Calculated properties

InSbSeTe2 (space group R3m) | PBE+D3(BJ) | length of lattice vector a: 4.189 angstrom | unit-cell edge length c: 28.73 angstrom | volumetric mass density: 6.513 g/cm3 | ⟨d_NN⟩: 2.929 angstrom | avg. interlayer spacing: 9.578 angstrom
Co6Fe (space group R-3m, no. 166) | GGA-PBEsol | length of lattice vector a: 2.458 angstrom | unit-cell edge length c: 42.24 angstrom | volumetric mass density: 9.232 g/cm3 | ⟨d_NN⟩: 2.445 angstrom | minimum nearest-neighbour distance: 2.442 angstrom